CsReF6 (P-1); r2SCAN; largest local moment 0.91 μB; magnetic polarization J 0.16 T; min(E_non-FM) − E_FM 1 meV per magnetic atom